Calculated properties

At the GFN1-xTB (tight binding) level, SnSi7C8 (P3m1) ([0001], [1-100] shear strain component = +1.5%) shows a ΔE vs. the undeformed cell of 0.805 meV/atom and a shear stress of 1.493 GPa. According to GGA-PBE, Al2AsSb (R3m) (under biaxial strain of +1.6% in the (0001) plane) has a ΔE vs. the undeformed cell of 5.037 meV/atom and a mean in-plane stress σ∥ (positive = tensile) of 1.865 GPa. At the PET-OMat-S+D3(BJ) (machine-learned potential) level, Ga2S2Te (I41md) (+2.4% biaxial strain in the (001) plane) shows a ΔE vs. the undeformed cell of 5.313 meV/atom and a mean in-plane stress σ∥ (positive = tensile) of 1.342 GPa. At the PET-OMat-S (machine-learned potential) level, Sn5SiGe6 (P3m1) (+3% biaxial (11-20) strain at constant perpendicular cell length) shows a ΔE vs. the undeformed cell of 17.06 meV/atom and a mean in-plane stress σ∥ (positive = tensile) of 2.959 GPa. According to PET-OMAD-S (machine-learned potential), NbWC (P3m1) (uniaxial ε_[11-20] = +1%, ε⊥ = 0) has a ΔE vs. the undeformed cell of 1.555 meV/atom and a σ_uniaxial (tensile > 0) of 3.938 GPa. According to GGA-PBE, AlSbO4 (P3121) (under biaxial strain of +3% in the (0001) plane) has a ΔE vs. the undeformed cell of 3.581 meV/atom and a mean in-plane stress σ∥ (positive = tensile) of 1.217 GPa. At the r²SCAN level, 51R-SiC (uniaxial ε_[0001] = +1.5%, ε⊥ = 0) shows a ΔE vs. the undeformed cell of 4.076 meV/atom and a σ_uniaxial (tensile > 0) of 8.325 GPa. At the LDA level, PbZrO3 (P4mm) (under biaxial strain of -0.75% in the (001) plane) shows a ΔE vs. the undeformed cell of 1.155 meV/atom and a mean in-plane stress σ∥ (positive = tensile) of -1.673 GPa. According to SevenNet-0 (machine-learned potential), Ni2GeSi (Pmc21) ([001], [010] shear strain component = +0.75%) has a ΔE vs. the undeformed cell of 0.161 meV/atom and a shear stress of 0.532 GPa. At the GGA-PBE level, 6H-ZnS (-4.5% uniaxial deformation along [0001]) shows a ΔE vs. the undeformed cell of 14.86 meV/atom and a σ_uniaxial (tensile > 0) of -5.160 GPa. At the GFN1-xTB (tight binding) level, α-Si3N4 (P31c) (-1% biaxial strain in the (0001) plane) shows a ΔE vs. the undeformed cell of 2.527 meV/atom and a mean in-plane stress σ∥ (positive = tensile) of -3.523 GPa. According to PET-OMat-S (machine-learned potential), ScAg2 (I4/mmm) (+1.5% uniaxial deformation along [110]) has a ΔE vs. the undeformed cell of 1.673 meV/atom and a σ_uniaxial (tensile > 0) of 1.909 GPa. At the PET-OMat-S (machine-learned potential) level, TaWCo6 (P-6m2) (+1.5% biaxial (11-20) strain at constant perpendicular cell length) shows a ΔE vs. the undeformed cell of 8.928 meV/atom and a mean in-plane stress σ∥ (positive = tensile) of 7.814 GPa. According to PET-OMat-S (machine-learned potential), Ba2AgAuBi2 (P-6m2) (-3% uniaxial deformation along [0001]) has a ΔE vs. the undeformed cell of 2.723 meV/atom and a σ_uniaxial (tensile > 0) of -0.811 GPa. At the r²SCAN level, Ru11Rh (Amm2) (+1.2% biaxial strain in the (010) plane) (remark: doubtful) shows a ΔE vs. the undeformed cell of 8.535 meV/atom. At the MACE-MPA-0 (machine-learned potential) level, CdFe2O4 (I41/amd) (under biaxial strain of -2% in the (001) plane) (remark: doubtful) shows a ΔE vs. the undeformed cell of 4.728 meV/atom and a mean in-plane stress σ∥ (positive = tensile) of -2.981 GPa. According to EAM (force field), TiW3 (C2/m) (-1% uniaxial deformation along [010]) has a ΔE vs. the undeformed cell of 1.683 meV/atom and a σ_uniaxial (tensile > 0) of -3.313 GPa. According to LDA, Ge2SSe (Pm) (+1% biaxial strain in the (001) plane) has a ΔE vs. the undeformed cell of 1.382 meV/atom and a mean in-plane stress σ∥ (positive = tensile) of 1.069 GPa. According to GGA-PBEsol, WMoSi4 (P2) (under biaxial strain of -3% in the (001) plane) (remark: doubtful) has a ΔE vs. the undeformed cell of 37.62 meV/atom. At the GFN1-xTB (tight binding) level, Ni8GeSi7 (Cm) (-0.8% biaxial strain in the (001) plane) (remark: doubtful: it relaxed to a cell whose proportions differ from the given one's by over 8%) shows a ΔE vs. the undeformed cell of 0.049 meV/atom and a mean in-plane stress σ∥ (positive = tensile) of -0.547 GPa. According to PET-MAD-S 1.6 (machine-learned potential), Y2PCl3 (P4/mmm) (+3% uniaxial deformation along [110]) has a ΔE vs. the undeformed cell of 6.646 meV/atom and a σ_uniaxial (tensile > 0) of 2.608 GPa. According to CHGNet 0.3.0 (machine-learned potential), MgCdSSe (Pmm2) (+0.5% uniaxial deformation along [010]) has a ΔE vs. the undeformed cell of 0.049 meV/atom and a σ_uniaxial (tensile > 0) of 0.114 GPa. According to GGA-PBE, ferroelectric orthorhombic HfO2 (under biaxial strain of +2% in the (001) plane) (remark: doubtful) has a ΔE vs. the undeformed cell of 10.65 meV/atom. At the CHGNet 0.3.0 (machine-learned potential) level, Ga3AlSb3As (Amm2) (under biaxial strain of -1.2% in the (001) plane) shows a ΔE vs. the undeformed cell of 0.686 meV/atom and a mean in-plane stress σ∥ (positive = tensile) of -0.313 GPa. At the GGA-PBEsol level, ScInN2 (R-3m) (-3.6% biaxial (0001) strain at constant perpendicular cell length) shows a ΔE vs. the undeformed cell of 53.63 meV/atom and a mean in-plane stress σ∥ (positive = tensile) of -21.42 GPa. According to MACE-MPA-0+D3(BJ) (machine-learned potential), TiF2Br2 (Cmmm) (under biaxial strain of -0.8% in the (010) plane) has a ΔE vs. the undeformed cell of 1.414 meV/atom and a mean in-plane stress σ∥ (positive = tensile) of -1.143 GPa. According to GGA-PBE, MnFePt (Fmm2) (uniaxial ε_[001] = -4.5%, ε⊥ = 0) (remark: doubtful) has a ΔE vs. the undeformed cell of 22.00 meV/atom. According to LDA, BaZnOS (Cmcm) (-1% uniaxial deformation along [100]) has a ΔE vs. the undeformed cell of 0.662 meV/atom and a σ_uniaxial (tensile > 0) of -1.155 GPa. At the EAM (force field) level, TiWAl6 (C2/m) (uniaxial ε_[010] = +3%, ε⊥ = 0) (remark: doubtful: it relaxed to a cell whose proportions differ from the given one's by over 8%) shows a ΔE vs. the undeformed cell of 3.892 meV/atom and a σ_uniaxial (tensile > 0) of 2.068 GPa. At the PET-OMat-S+D3(BJ) (machine-learned potential) level, Zn2SeTe (P3m1) (+3% biaxial strain in the (0001) plane) shows a ΔE vs. the undeformed cell of 15.41 meV/atom and a mean in-plane stress σ∥ (positive = tensile) of 3.048 GPa. According to LDA, Be4Se3S (P-43m) (-3% biaxial (111) strain at constant perpendicular cell length) has a ΔE vs. the undeformed cell of 22.35 meV/atom and a mean in-plane stress σ∥ (positive = tensile) of -8.144 GPa. At the SevenNet-l3i5 (machine-learned potential) level, TaVO5 (P21/m) ([010], [001] shear strain component = +1.12%) shows a ΔE vs. the undeformed cell of 0.118 meV/atom and a shear stress of 0.255 GPa.